rev-vdW-DF2 gives As_Ru in Ru(0001) (site depth 4.2 Å) (remark: this method missed its lab check on pure metals) a substitution energy E_sub with AsH₃ gas minus 3/2 H₂ as the As reservoir and solid Ru as the Ru reservoir of 0.04 eV.
r2SCAN+rVV10 on rescaled rev-vdW-DF2 geometries gives the NiSi(111) slab with one Mg atom substituted at the Ni site 4.0 Å below its Ni/Si-terminated surface (lattice parameters b < a < c) (remark: the same calculation in rev-vdW-DF2 missed its lab check on pure metals) an E_sub (Mg from Mg(s), Ni to FM Ni(s)) of 2.69 eV.
RPBE on rescaled rev-vdW-DF2 geometries predicts that Ta in place of one Al atom 2.5 Å below the Al/Sc-terminated Al3Sc(111) surface (remark: the same calculation in rev-vdW-DF2 missed its lab check on pure metals) has a substitution energy of Ta for Al relative to bulk Ta and bulk Al of 1.18 eV and a segregation energy relative to the equivalent site 4.9 Å below the surface (negative if this site is favored) of -0.12 eV.
BEEF-vdW on rescaled rev-vdW-DF2 geometries predicts that a single Al_Ir defect on a site 2.2 Å under the stepped (211) surface of Ir (remark: the same calculation in rev-vdW-DF2 missed its lab check on pure metals) has a substitution energy of Al for Ir relative to bulk Al and bulk Ir of -1.86 eV and a segregation energy relative to the equivalent site 4.6 Å below the surface (negative if this site is favored) of -0.55 eV.